Computed values

We ran r2SCAN meta-GGA on CrAgAu6 (P4/mmm) and found that its ε2 at 0.5 eV excluding the intraband (Drude) term is 126, its ε2 at 0.75 eV excluding the intraband (Drude) term is 78, its ε2 at 1 eV excluding the intraband (Drude) term is 37, its ε2 at 1.25 eV excluding the intraband (Drude) term is 23, its ε2 at 1.5 eV excluding the intraband (Drude) term is 17 and its ε2 at 2 eV excluding the intraband (Drude) term is 9.4.
We ran r2SCAN meta-GGA on Gd3Ag2Al7 (R-3m) and found that its Gd 5d partial density of states at the Fermi level per eV per Gd atom is 0.62, its Gd 4f partial density of states at the Fermi level per eV per Gd atom is 0.040, its Ag 4d partial density of states at the Fermi level per eV per Ag atom is 0.042 and its Al 3p partial density of states at the Fermi level per eV per Al atom is 0.21.
When InGaVF6 (P312) is calculated with r2SCAN+U shifted to the HSE06 gap, the static refractive index n(0) is 1.60, the high-frequency dielectric constant is 2.55, the 589 nm refractive index is 1.63, the zero-frequency electronic birefringence Δn(0) is 0.014, the 589 nm birefringence is 0.018 and the Abbe number Vd is 26.
When CaBi2NpO8 (Cmmm) is calculated with r2SCAN meta-GGA, the absolute value of eQV_zz/h at the bismuth nucleus is 249 MHz and the highest-frequency Bi NQR line is 41.0 MHz.
We ran r2SCAN meta-GGA on Y6As5P (C2/m) and found that its volume per atom is 24 Å³ per atom.
When C18H13Br2Cl (C2) is calculated with r2SCAN+rVV10, the formation energy is 0.0 eV per atom.
We ran r2SCAN meta-GGA on Sr6PN2F3 (C2/m) and found that its C44 is 8.1 GPa, its C55 is 18.2 GPa, its C66 is 28.4 GPa, its C15 is -8.2 GPa, its C25 is -14.6 GPa and its C35 is -19.5 GPa.
When CeNbGe3 (P63/mmc) is calculated with r2SCAN meta-GGA, the 5d orbital population per Ce atom (occupied states) is 2.1, the occupied Ce 5d band center relative to the Fermi level is -3.42 eV, the 4f orbital population per Ce atom (occupied states) is 1.2, the occupied Ce 4f band center relative to the Fermi level is -0.51 eV, the 4d orbital population per Nb atom (occupied states) is 4.4 and the occupied Nb 4d band center relative to the Fermi level is -2.56 eV.
We ran r2SCAN meta-GGA on LaPt4In (F-43m) and found that its shear modulus of elasticity is 49.8 GPa, its E is 136 GPa, its Poisson's ratio is 0.36, its D_calc is 15.1 g/cm3, its bulk modulus of elasticity is 162 GPa and its universal anisotropic index is 0.16.
We ran r2SCAN meta-GGA on Ba3Ca2Ag2 (C2/m) and found that its ⟨V_Bader⟩(Ba) is 40.1 Å³, its ⟨V_Bader⟩(Ca) is 32.0 Å³ and its ⟨V_Bader⟩(Ag) is 53.6 Å³.
We ran r2SCAN meta-GGA on Hf3Ni2AuZn3 (P-62m) and found that its ε2 at 3 eV excluding the intraband (Drude) term is 13 and its ε2 at 5 eV excluding the intraband (Drude) term is 8.2.
When U2N2Po (I4/mmm) is calculated with r2SCAN meta-GGA, the D(EF) with spin-orbit interaction is 0.40 per eV per atom.
We ran r2SCAN+rVV10 on La7BiBr12 (R-3m) and found that its ρλ along the worst axis is 58.3 ×10⁻¹⁶ Ω m².
When YMg4Ag5 (P4/mmm) is calculated with r2SCAN meta-GGA, the shear modulus of elasticity is 29.6 GPa, the E is 77.6 GPa, the Poisson's ratio is 0.31, the D_calc is 6.27 g/cm3, the bulk modulus of elasticity is 68.7 GPa and the universal anisotropic index is 1.9.
We ran r2SCAN+rVV10 on La3AuSiSe7 (P63) and found that its energy above hull (E_hull) is 0.0 meV/atom, its cohesive energy (E_coh) is 5.03 eV per atom, its D_calc is 6.44 g/cm3 and its E_form (SOC) is -1.674 eV per atom.
When Y3PtIn5 (P-62m) is calculated with r2SCAN meta-GGA, the ε2 at 3 eV excluding the intraband (Drude) term is 18 and the ε2 at 5 eV excluding the intraband (Drude) term is 6.9.